* TiN(001)/a-Al₂O₃/TiN(001) stack, Al atom (bonded to 4 O at 1.74 to 1.78 Å; 4.9 Å into the amorphous Al2O3 from the electrode's outer plane) in a stack: PBEsol ΔSCF on r2SCAN geometries (remark: atoms' shifts narrowly missed their lab check; one small model of the interface; the stack has a lower, rebuilt form; the oxide's binding energies are probably too high) Al 2p CEBE (zero at E_F, scale calibrated to one measured line) 75.47 eV